First-principles data

- wurtzite GaN [P63mc], Os on Ga's site, net spin 0 μB at charge +1 and 1 μB at charge 0: HISS (remark: such barriers missed their lab check, and real ones can be far lower) Marcus capture barrier (electron capture at charge +1) 0.01 eV, classical capture barrier from the configuration-coordinate curves (hole capture at charge 0) 2.34 eV, Marcus capture barrier (hole capture at charge 0) 2.12 eV
- gas-phase dissociative ionization e⁻ + SnMe2(vinyl) → SnMe(vinyl)⁺ + CH3 + 2 e⁻: B2GP-PLYP-D3(BJ)//ωB97X-D3(BJ) (remark: not checked against measurements) thermochemical threshold energy at 0 K 9.18 eV
- aqueous reaction HOOCCOOH + Ga(OH)2(NHGa(OH)2(H2O))(H2O) → Ga(OH)2(OC(O)(C(O)(OH)))(H2O) + Ga(OH)2(NH2)(H2O), 1 mol dm⁻³ in pure water, undissociated forms, no explicit solvent: r2SCAN-D4/SMD//B3LYP-D4 (remark: checked against only a few measurements) Gibbs energy of reaction at 25 °C -34.7 kJ/mol
- NH₃* + F* → NH₂* + HF* step on the (110) surface of IrAl with mixed Al/Ir termination: harmonic transition-state theory on rev-vdW-DF2 (remark: this method missed its lab check on barriers; a lower minimum lies just before the saddle) log10 of the forward rate constant in s⁻¹ (200 °C, per site at unit coverages) 1.3, log10 of the forward rate constant in s⁻¹ (300 °C, per site at unit coverages) 3.1, log10 of the forward rate constant in s⁻¹ (400 °C, per site at unit coverages) 4.3
- Si dangling bond (backed by two N and one O) with added F near the interface of Si2N2O on Si(001), at a depth of 3.4 Å in amorphous Si₂N₂O from interface 2: r²SCAN (remark: one site in one model; shallow levels aren't counted; a lower structure may be missing) stable charge across the gap of Si 0.00 e
- reaction Co(iPr-dad)2(g) + SiHCl3(g) → CoSi(s) + 2 CH3CN(g) + C2H4(g) + 5 C2H2(g) + 2 H2(g) + 3 HCl(g) + 2 NH3(g), iPr-dad: 1,4-diisopropyl-1,4-diazabutadiene: RPBE//rev-vdW-DF2 (remark: this method missed its lab check, putting depositions too far uphill) electronic reaction energy 13.50 eV, reaction free energy with each gas at 1 bar (200 °C) 2.42 eV, reaction free energy with each gas at 1 bar (300 °C) 0.42 eV, reaction free energy with each gas at 1 bar (400 °C) -1.59 eV
- amorphous SiO₂ with 4.1 OH/nm², reaction OH* + toluidine → C7H8N* + H2O (toluidine = p-toluidine), 1.45 nm² supercell: HSE06-D3(BJ)//r2SCAN+rVV10 (remark: not checked against measurements; one patch of a glass that a learned potential made; the slab has a lower form) reaction energy (from the separated reactants to the adsorbed products) -0.61 eV, reaction energy (from the separated reactants to the separated products) -0.11 eV, desorption energy of the gaseous product 0.50 eV
- Si, Cuᵢ, 1E20 defects/cc, defect charge +1, free-carrier scattering off: r2SCAN + T-matrix and Boltzmann transport (remark: this method missed its lab check on dopants that give free carriers; rough, as an atom is too loosely held to be harmonic) lattice thermal conductivity at 200 K 115 W/(m K), lattice thermal conductivity at 400 K 64.9 W/(m K), lattice thermal conductivity at 600 K 45.7 W/(m K)
- gas-phase reaction GaEt3 → GaHEt2 + C2H4: ωB97M(2)//PBE0-D3(BJ) (remark: not checked against measurements) reaction enthalpy at 298 K 112.5 kJ/mol
- 4H-SiC (P63mc) with Ga on 0.781% of the Si sites (3.8×10²⁰ cm⁻³), periodic array of neutral dopants, site beside 4 C (hexagonal), at the undoped r2SCAN lattice, site symmetry 3m, no spin-orbit coupling: r²SCAN (remark: not checked against measurements; another form is close in energy, and other methods may prefer it) dopant scattering potential for holes (rms matrix element times cell volume, between states 0.31 Å⁻¹ apart and 0.06 eV from the band edge) 100 eV Å³
- RuSi [Pm3̄m], Ge_Si: RPBE (remark: not checked against measurements) formation energy relative to that of Ge's most stable site (extreme Ru-rich limit, where a native defect costs no energy) 0.00 eV, formation energy relative to that of Ge's most stable site (extreme Si-rich limit, where a native defect costs no energy) 0.00 eV, formation energy relative to that of Ge's most stable site (chemical potentials midway between their two extremes) 0.00 eV
- RhCl(PF₃)₂* + Al* → Rh(PF₃)₂* + AlCl* on Rh(211): optB88-vdW//rev-vdW-DF2 (remark: the same calculation in rev-vdW-DF2 missed its lab check; a bond is so stretched that an adsorbate may be little more than its pieces; the barrier may be far too high, as the path may not begin at the reactant's lowest pose; only an estimate, as no saddle converged) activation barrier from the separately adsorbed reactants 0.36 eV
- amorphous Si3N4 with 4.3 NH2 and 4.3 NH per nm², carrying the product of Ru(dmbd)(CO)3 → Ru(dmbd)(CO)2* + CO, reaction Ru(dmbd)(CO)2* + H2 → RuH(CO)2(dmbd·H)*, 1.16 nm² cell: ωB97M-V//r2SCAN+rVV10 (remark: not checked against measurements; its edge-sharing tetrahedra may be unusually reactive; one patch of a glass that a learned potential made; the slab has a lower form) reaction energy (from the separated reactants to the adsorbed products) 0.03 eV
- a single N adatom on bare tetragonal W2N(001), of the β-Mo2N type: rev-vdW-DF2 (remark: the adatom is metastable, as it's lower once it enters or rearranges the surface; the surface is metastable, as it has a lower form) distance to the nearest W atom (at its lowest site) 1.99 Å, height above the clean surface's outermost atom (at its lowest site) 0.76 Å, Bader charge (at its lowest site) -1.24 e, magnitude of its Hirshfeld spin moment (at its lowest site) 0.00 μB
- a-InGaZnO₄ cooled at a rate of 3 × 10¹² K/s, O atom (bonded to 1 In and 2 Ga; 3.84 Å from the defect) at interstitial H (charge +1; as a hydroxyl; nearest metals Zn at 2.6 Å, Ga at 2.6 Å, Zn at 2.7 Å, In at 2.8 Å and In at 3.2 Å): LAK on r2SCAN geometries (remark: such values missed their lab check; a learned potential made the glass; includes a lasting rearrangement of the glass) quadrupole coupling C_Q of ¹⁷O 5.33 MHz
- hcp-Ru STGB (101̄1)[12̄10] with Ti solute, 0.66 nm² per solute atom: r²SCAN (remark: not checked against measurements) free-surface segregation energy from a substitutional site in bulk Ru (negative if bound) (solute left where the cleavage finds it) -0.21 eV
- gaseous W(N2)⁺, sextet, cation of: (dinitrogen)tungsten: ωB97X-D3(BJ) harmonic wavenumber (mode 1 of 4 in ascending order) 280 cm-1, harmonic wavenumber (mode 2 of 4 in ascending order) 281 cm-1, harmonic wavenumber (mode 3 of 4 in ascending order) 326 cm-1, harmonic wavenumber (mode 4 of 4 in ascending order) 2389 cm-1
- amorphous mixed oxide of indium, gallium and zinc in the atomic proportions 1:3:2, O atom (bonded to 1 In, 1 Ga and 2 Zn at 1.94 to 2.30 Å), defect-free, melt-quenched sample 5: HSE06 on r2SCAN geometries (remark: such values missed their lab check; a learned potential made the glass; the sign means little, as η is near 1) quadrupole coupling C_Q of ¹⁷O 2.16 MHz
- amorphous mixed oxide of indium, gallium and zinc in the atomic proportions 1:1:4, O atom (bonded to 1 Ga and 3 Zn; 3.12 Å from the defect) at an O vacancy (charge 0; the missing O was bonded to 4 Zn; nearest metals Zn at 1.7 Å, Zn at 1.8 Å, Zn at 2.0 Å, Zn at 2.1 Å and Zn at 2.8 Å): LAK on r2SCAN geometries (remark: such values missed their lab check; a learned potential made the glass) quadrupole coupling C_Q of ¹⁷O 1.94 MHz
- reaction vtms* → Si(CH3)3* + CH2CH* on Al-terminated θ-CuAl2(001), vtms: vinyltrimethylsilane, SiC5H12: rev-vdW-DF2 C-Si distance in the transition state (breaking bond) 2.60 Å, magnitude of the transition state's imaginary frequency (rigid slab) 175 cm-1, net Bader charge on the adsorbate in the transition state -1.84 e, zero-point correction to the forward barrier -0.04 eV
- Al(CH₃)/Mo(321), surface cell area 1.11 nm²: optB88-vdW//rev-vdW-DF2 (remark: not checked against measurements) mean formation energy per adsorbate (0.9 per nm², against Al(s), CH4(g) and H2(g)) -1.18 eV, mean formation energy per adsorbate (3.6 per nm², against Al(s), CH4(g) and H2(g)) -1.16 eV, mean formation energy per adsorbate (4.5 per nm², against Al(s), CH4(g) and H2(g)) -1.12 eV, mean formation energy per adsorbate (5.4 per nm², against Al(s), CH4(g) and H2(g)) -1.09 eV, mean formation energy per adsorbate (8.1 per nm², against Al(s), CH4(g) and H2(g)) -0.98 eV, mean formation energy per adsorbate (9.0 per nm², against Al(s), CH4(g) and H2(g)) -0.87 eV
- the gas-phase reaction TiCl3(OiPr) → TiCl3(OH) + propene: r2SCAN-D4//PBE0-D3(BJ) (remark: not checked against measurements) reaction enthalpy at 298 K 93.8 kJ/mol
- the gas-phase ion-pair formation e⁻ + GaH(NH2)2 → GaH(NH2)⁺ + NH2⁻ + e⁻: B2GP-PLYP-D3(BJ)//ωB97X-D3(BJ) (remark: not checked against measurements) thermochemical threshold energy at 0 K 9.99 eV
- gas-phase DEA channel SiH(SiH₃)₂ + e⁻ → SiH₃SiH⁻ + SiH₃: CCSD(T)//ωB97X-D3(BJ) (remark: not checked against measurements) thermochemical threshold energy at 0 K 0.93 eV
- rock salt Al0.67Sc0.33N with Lu on 8.33% of the cation sites, stress-free, one quasi-random Al28Sc16Lu4N48 cell: r2SCAN+rVV10 effective coordination number of N 5.7, mean bond length of N 2.123 Å
- the bcc W(110) / C2/m CuAl(010) junction, listed from the bottom up, matched at 19:2 surface cells, strained by up to 0.4%, each crystal's close-packed rows turned from the last one's by 2°: r²SCAN (remark: this method missed its lab check; an idealized interface) work of adhesion (between the lower W and the upper CuAl) 3.80 J/m²
- periodic bulk crystal of HfF₄ [C2/c], etch reaction HfF4(s) + 3 Hhfac(g) → HfF(hfac)3(g) + 3 HF(g): RPBE//r2SCAN+rVV10 (remark: only r2SCAN+rVV10 has a lab check's verdict) overall reaction energy per atom removed 1.31 eV
- a single Mo adatom on two layers of pseudomorphic Mo on Ta(110): transition-state theory on r2SCAN+rVV10 (remark: not checked against measurements; the added element's arrangement is assumed) rate per path of hopping in the easiest direction (25 °C) 130 s⁻¹, rate per path of hopping in the easiest direction (100 °C) 14000 s⁻¹, rate per path of hopping in the easiest direction (250 °C) 2.8e+06 s⁻¹, rate per path of hopping in the easiest direction (400 °C) 5.2e+07 s⁻¹
- Ta(CH₃C(CH₂)(CH₃)N)* → Ta* + CH₃C(CH₂)(CH₃)N* on the Si-terminated TaSi₂(101̄2) surface: r2SCAN+rVV10//rev-vdW-DF2 (remark: this method puts whole depositions too far uphill) reaction energy (each species adsorbed separately) 0.45 eV
- AlN, Ti_Al, ground-state configuration in each charge state: r²SCAN (remark: not checked against measurements) relaxation volume (charge +1, Fermi level at the valence band top) 3.0 Å³, relaxation volume (charge +1, Fermi level at the conduction band bottom) 9.8 Å³, slope of the formation energy with tensile biaxial strain in the (001) plane (charge +1, Fermi level at the valence band top) 10 meV/%, slope of the formation energy with tensile strain under uniaxial stress along [100] (charge +1, Fermi level at the valence band top) 4 meV/%
- gas-phase dissociative electron attachment e⁻ + HNEt2 → NHEt + C2H5⁻, parent molecule: diethylamine: CCSD(T)//ωB97X-D3(BJ) (remark: not checked against measurements) thermochemical threshold energy at 0 K 3.69 eV
- additional ruthenium atom in the amorphous Si₃N₄ matrix, Fermi level at the middle of the band gap: PBEsol on r2SCAN geometries (remark: not checked against measurements; a learned potential made the glass; the guest binds to a flaw of the glass in some cells) most stable charge state 0.00 e